{"compound": "Al5Co4Ni (110)", "space_group": "P4/mmm, tetragonal", "system": "6.0 Å film", "method": "GGA-PBEsol", "WF [eV]": 4.89}
{"compound": "Fe2Mn2NiPd", "space_group": "Amm2, orthorhombic", "method": "HSE12s", "near-Fermi-level density of states (DOS, window half-width ≈ 0.4 eV) [states/eV per atom]": 0.343, "spin polarisation of the electronic states near the Fermi level [%]": -46.14, "largest local spin magnetic moment μ_spin [μ_B]": 4.000}
{"compound": "AlKS2", "space_group": "C2, monoclinic", "system": "neutral Vac_S (4-fold site), 32-atom cell, from the pure elements", "method": "HSE", "remark": "doubtful: it includes the strain energy of another functional's geometry", "E_form [eV]": 3.68}
{"compound": "Y2CN2O2", "space_group": "P63/mmc", "system": "B substituting for C, 1 in 6", "method": "r²SCAN", "energy of substitution [eV]": 1.10}
{"compound": "Hf3TiN", "space_group": "Pm-3m", "method": "SevenNet-0 (machine-learned potential)", "aggregate compressional wave velocity VP [km/s]": 4.660, "isotropic aggregate VS [km/s]": 2.105, "elastic-constant Debye temperature TD [K]": 269.4}
{"compound": "Na3S4Ta (100)", "space_group": "I-42m, tetragonal", "system": "15.4 Å film", "method": "HISS", "calculated minimum vertical band gap [eV]": 3.221}
{"compound": "CuHfSc2 (110)", "space_group": "P4/mmm, tetragonal", "system": "6.7 Å film", "method": "HSEsol+SOC", "near-Fermi-level density of states (DOS, window half-width ≈ 0.2 eV) [states/eV per atom]": 0.904}
{"compound": "Mg6SeS2Te3", "space_group": "P31m", "method": "GGA-PBEsol", "V/N [Å^3/atom]": 28.2}
{"compound": "F7In3Se", "space_group": "P3m1, trigonal", "method": "B3LYP", "calculated bandgap [eV]": 3.90}
{"compound": "Mg2N3Ta", "space_group": "C2/m, monoclinic", "method": "r2SCAN+rVV10", "hole effective mass (harmonic mean over directions) [m₀]": 0.512}
{"compound": "TaW3Mo4", "space_group": "Pmmm", "system": "V substituting for W (site 2 of 2), 1 in 12", "method": "HSE", "energy of substitution [eV]": -0.26}
{"compound": "laitakarite (Bi4Se3)", "space_group": "R-3m, rhombohedral", "method": "LDA+SOC", "calculated ε(lowest unoccupied) − ε(highest occupied) [eV]": 0.000}